Computed values

Q: What does r2SCAN meta-GGA give for tetragonal MoTa<sub>2</sub> (P4/mmm)?
A: The phonon-limited basal-plane resistivity at room temperature is 10.13 uOhm cm, the ρ<sub>ph</sub>(300 K) along c is 20.93 uOhm cm, the electron-phonon interaction constant lambda is 0.552 and the mean free path of electrons at room temperature is 6.850 nm.

Q: What does r2SCAN meta-GGA give for orthorhombic AgLiSe<sub>6</sub>Sr<sub>2</sub>Y<sub>2</sub> (Amm2)?
A: The ΔE<sub>f</sub> is -1.92 eV/atom.

Q: What does OFR2 give for Pd6CuNiZn4 (I4/mmm)?
A: The DOS within ~0.4 eV of E<sub>F</sub> is 0.605 states/eV per atom.

Task: estimate the r2SCAN meta-GGA result for half-Heusler AsLiZn (under an applied pressure of 6 GPa).
Answer: calculated E<sub>gap</sub> 1.29 eV
In the lab, AsLiZn (F-43m) at ambient pressure shows a band gap of 1.5 eV (direct).

Task: estimate the r2SCAN+rVV10 result for Mo2STe3 (P-3m1) (-1% biaxial strain in the (0001) plane).
Answer: calculated E<sub>gap</sub> 0.00 eV

Q: What does r2SCAN meta-GGA give for monoclinic Mo<sub>5</sub>Ta (P2/m) ([100] axis strained uniaxially by -1%)?
A: The largest Ta–ligand distance in the first coordination shell is 2.767 angstrom and the mean ε<sub>trans</sub> is 0.326 %.

Q: What does PBEsol+D3(BJ) give for tetragonal AlCaGaZn<sub>2</sub> (I-4m2)?
A: The volume is 17.8 Å^3/atom.

Task: estimate the GGA-PBEsol result for orthorhombic MoNbPt<sub>4</sub> (Pmmm).
Answer: ΔE<sub>f</sub> -0.57 eV/atom

Task: estimate the r2SCAN+rVV10 result for PbZnBr2I2 (C2/m).
Answer: harmonic mean of the directional hole effective masses 0.671 mₑ

Q: What does mBEEF give for Zr2VWCo2Si4 (C222) (remark: doubtful: it includes the strain energy of another functional's geometry)?
A: The ΔE<sub>f</sub> is -0.44 eV/atom.

Task: estimate the PBEsol+DMFT result for ScSbFe2O6 (R3) (on the lattice of ScSbNi2O6).
Answer: maximum long-time d-shell magnetic moment in the paramagnetic phase 3.845 Bohr magnetons and largest instantaneous d-shell magnetic moment 3.868 Bohr magnetons

Task: estimate the r2SCAN meta-GGA result for tetragonal Br<sub>4</sub>Rb<sub>2</sub>Zn (I4/mmm).
Answer: calculated E<sub>gap</sub> 2.83 eV

Task: estimate the HSE06 hybrid DFT result for monoclinic ZnZr<sub>2</sub> (C2/m) (lattice parameters set to Zr<sub>2</sub>Au values) (remark: doubtful).
Answer: calculated E<sub>gap</sub> 0.00 eV

Q: What does N12 give for RbCsAg3AuSb2 (Cm)?
A: The harmonic mean of the directional hole effective masses is 0.367 mₑ.

Q: What does GGA-PBEsol give for rhombohedral BaRhSi<sub>2</sub> (R-3m)?
A: The mean ρ<sub>0</sub> × λ over crystal directions is 12.24 10⁻¹⁶ Ω m², the bulk resistivity × MFP, basal plane is 10.33 10⁻¹⁶ Ω m², the ρλ along the c-axis is 19.43 10⁻¹⁶ Ω m², the ν<sub>H</sub> is 0.313, the polycrystalline longitudinal sound velocity is 4.886 km s⁻¹ and the transverse elastic wave velocity in the polycrystal is 2.549 km s⁻¹.

Q: What does HSE06 hybrid DFT give for rhombohedral C<sub>2</sub>Li<sub>2</sub>MgO<sub>6</sub> (R-3m)?
A: The theoretical density is 2.367 g/cm3, the avg. NN distance r<sub>NN</sub> is 1.500 angstrom, the lattice constant a is 4.888 angstrom, the c-axis lattice parameter is 16.09 angstrom and the mean Li-site bond distance (CN = 16) is 2.707 angstrom.

Q: What does r2SCAN+D3(BJ) give for monoclinic Cl<sub>6</sub>LaY<sub>5</sub> (Cm)?
A: The ΔE<sub>f</sub> is -1.75 eV/atom.

Q: What does BLYP give for orthorhombic Pd<sub>3</sub>Sn (Pmmn) (remark: doubtful: it includes the strain energy of another functional's geometry)?
A: The ΔE<sub>f</sub> is -0.29 eV/atom.

Task: estimate the r2SCAN meta-GGA result for orthorhombic NbSiW (Fmmm).
Answer: ΔE<sub>f</sub> -0.38 eV/atom

Q: What does SCAN give for hexagonal AuC<sub>2</sub>CuV<sub>4</sub> (P-6m2)?
A: The calculated E<sub>gap</sub> is 0.00 eV.

Task: estimate the GFN1-xTB (tight binding) result for tetragonal ordered GaP<sub>0.2</sub>As<sub>0.8</sub> (I-4m2) (remark: without LO-TO splitting).
Answer: maximum zone-center phonon frequency (no LO-TO splitting) 313 1/cm

Q: What does rSCAN give for fluorite-type AuIn<sub>2</sub>?
A: The ΔE<sub>f</sub> is -0.30 eV/atom.
Measurements on AuIn2 (Fm-3m) find a formation enthalpy of -18 kcal/mol (298.15 K).

Q: What does SOGGA11 give for GaAlBAs3 (P3m1)?
A: The lowest zone-centre optic mode frequency (negative when imaginary) is 57.12 1/cm.

Q: What does HSE06 hybrid DFT give for cubic AlCa<sub>2</sub>NbO<sub>6</sub> (Fm-3m)?
A: The Γ-point frequency of the computational cell's topmost phonon branch is 919.2 1/cm.